| formula | symmetry | case | method | remark | result |
|---|---|---|---|---|---|
| rhombohedral Y₄N₃(112̄0) slab | R3̄m, No. 166 | 8.6 Å film | DFT-LDA | - | DOS within ~0.2 eV of E_F 0.723 states/eV per atom |
| tetragonal CeCoGe₃(100) slab | I4mm, No. 107 | 10.6 Å film | DFT (PBEsol) | doubtful | DOS within ~0.2 eV of E_F 1.523 states/eV per atom |
| Ba3Mg2 | P4/mmm | (101) surface, 8.4 Å film | DFT-LDA | - | DOS within ~0.2 eV of E_F 1.082 states/eV per atom |
| tetragonal PtAu₄Ag₄(110) slab | I4/mmm, No. 139 | 12.1 Å film | DFT (PBEsol) | - | DOS within ~0.2 eV of E_F 0.244 states/eV per atom |
| hexagonal CaIn₂(112̄0) slab | P6₃/mmc, No. 194 | 7.3 Å film | DFT (PBEsol) | doubtful: the cells may differ in a second way, such as a distortion that only some of them made, so their differences needn't come from the stated change | DOS within ~0.2 eV of E_F 0.612 states/eV per atom |
| trigonal Sr₂CaAg₃(101̄0) slab | P3̄m1, No. 164 | 9.3 Å film | HSE06 hybrid DFT | - | DOS within ~0.2 eV of E_F 0.580 states/eV per atom |
| tetragonal PdAg₂ | I4/mmm, No. 139 | - | HSE06 hybrid DFT | - | DOS within ~0.2 eV of E_F 0.278 states/eV per atom; Fermi velocity averaged over the Fermi surface 10.39 10⁵ m/s |
| tetragonal Mg₂Rh₂Zn(100) slab | P4/mbm, No. 127 | 12.9 Å film | r2SCAN meta-GGA | doubtful | DOS within ~0.2 eV of E_F 0.353 states/eV per atom |
| Sc2PdCuAl4 | Amm2 | - | rev-vdW-DF2 | - | DOS within ~0.2 eV of E_F 0.325 states/eV per atom |
| tetragonal Pd₇InGe₂(100) slab | I4/mmm, No. 139 | 8.0 Å film | DFT (PBEsol) | doubtful | DOS within ~0.2 eV of E_F 0.327 states/eV per atom |
| tetragonal Au₂Sn(101) slab | I4/mmm, No. 139 | 17.0 Å film | DFT (PBEsol) | - | DOS within ~0.2 eV of E_F 0.326 states/eV per atom |
| FeCo4 | I4/m | (100) surface, 9.4 Å film | WC | - | DOS within ~0.2 eV of E_F 1.270 states/eV per atom; spin polarization P close to the Fermi level -73.31 %; largest single-site spin moment (m_max) 2.866 μB |
| trigonal Sc₃Sb₂S(101̄0) slab | P3̄m1, No. 164 | 13.6 Å film | HSEsol+SOC | - | DOS within ~0.2 eV of E_F 0.298 states/eV per atom |
| FeCo5Ni2 | I4/mmm | (100) surface, 5.2 Å film | WC | - | DOS within ~0.2 eV of E_F 1.522 states/eV per atom; spin polarization P close to the Fermi level -76.83 %; largest single-site spin moment (m_max) 2.976 μB |
| Sr₂YCu₃O₆ | - | thin (101)-oriented layer, about 11 Å thick (on the ordered crystal's own axes), with Zn for the outermost Cu | HSE06 hybrid DFT | - | DOS within ~0.2 eV of E_F 0.081 states/eV per atom |
| hexagonal InAu₂Sb(112̄0) slab | P6̄m2, No. 187 | 6.5 Å film | DFT (PBEsol) | doubtful | DOS within ~0.2 eV of E_F 0.521 states/eV per atom |
| hexagonal Sc₂TiB₆(101̄0) slab | P6/mmm, No. 191 | 9.3 Å film | r2SCAN+D3(BJ)-ATM | - | DOS within ~0.2 eV of E_F 0.293 states/eV per atom |
| orthorhombic RuCo₂Ni₂Al₅ | Amm2, No. 38 | - | DFT (PBEsol) | - | DOS within ~0.2 eV of E_F 0.519 states/eV per atom; spin polarization P close to the Fermi level 5.42 %; largest single-site spin moment (m_max) 0.259 μB |
| monoclinic Ti₆N₅(110) slab | C2/m, No. 12 | 4.3 Å film | DFT (PBEsol) | - | DOS within ~0.2 eV of E_F 0.771 states/eV per atom |
| Au2Cu | P-62m | (10-10) surface, 6.5 Å film | DFT (PBEsol) | - | DOS within ~0.2 eV of E_F 0.351 states/eV per atom |
| tetragonal Ba₂SrMg(110) slab | P4/mmm, No. 123 | 15.3 Å film | r2SCAN+SOC | - | DOS within ~0.2 eV of E_F 1.294 states/eV per atom |
| CaRuSn | P4/nmm | - | TASK | - | DOS within ~0.2 eV of E_F 0.329 states/eV per atom |
| Sc6Zn5Sn | Cmmm | (010) surface, 21.3 Å film | DFT-LDA | - | DOS within ~0.2 eV of E_F 1.017 states/eV per atom |
| NbMo3S4Se4 | Cm | sheet, 1 layer | r2SCAN meta-GGA | - | DOS within ~0.2 eV of E_F 0.292 states/eV per atom |
| trigonal Pd₂Cu₇(112̄0) slab | P3̄1m, No. 162 | 4.5 Å film | r2SCAN meta-GGA | doubtful | DOS within ~0.2 eV of E_F 0.271 states/eV per atom |
| rhombohedral BaPt₃(101̄0) slab | R3̄m, No. 166 | 7.9 Å film | r2SCAN meta-GGA | doubtful | DOS within ~0.2 eV of E_F 0.725 states/eV per atom |
| NbMo2SSe5 | Cm | - | r2SCAN+D3(BJ) | - | DOS within ~0.2 eV of E_F 0.343 states/eV per atom |
| tetragonal CaMnAsH | P4/nmm, No. 129 | - | r2SCAN meta-GGA | - | DOS within ~0.2 eV of E_F 0.410 states/eV per atom; spin polarization P close to the Fermi level -30.06 %; largest single-site spin moment (m_max) 4.065 μB |
| cubic YPo(001) slab | Fm3̄m, No. 225 | 15.6 Å film | DFT (PBEsol) | - | DOS within ~0.2 eV of E_F 0.425 states/eV per atom |
| Pd2CuIn | P3m1 | (11-20) surface, 7.3 Å film | r2SCAN meta-GGA | - | DOS within ~0.2 eV of E_F 0.534 states/eV per atom |
| MoSi2-type Au₂Al | - | - | MS0 | - | DOS within ~0.2 eV of E_F 0.232 states/eV per atom; Fermi velocity averaged over the Fermi surface 11.80 10⁵ m/s |
| rhombohedral Pt₂CuZn(112̄0) slab | R3̄m, No. 166 | 6.9 Å film | DFT (PBEsol) | - | DOS within ~0.2 eV of E_F 0.660 states/eV per atom |